Simulation summary

HSE06 ΔSCF on r2SCAN+rVV10 geometries predicts that a Ti atom (in C2H8NOTi; bonded to O and N, and to 2 O of the surface) of the adsorbed product of the step (O)2Ti(NMe2)2* + H2O → (O)2Ti(NMe2)(OH)* + HNMe2 (earlier: Ti(NMe2)4 binds at O-H and loses NMe2 as HNMe2, then the grafted group loses NMe2 as HNMe2 to another O-H) on hydroxylated anatase TiO2(001), with 4.7 terminal OH per nm² (coverage 0.78 per nm²) (remark: its lab check passed, but had no case like this; the real surface's full reconstruction is left out; one NMe2 had taken a further hydrogen beforehand, which the equation doesn't show; its calibration, in a metal, may not carry over; the product may have lower forms; less sure, as electrons probably drifted into a level that the hole pulls down; less sure for a transition metal in a compound) has a Ti 2p3/2 core-level binding energy (CLBE, from the surface's pre-adsorption vacuum level, aligned to one measured peak) of 463.46 eV.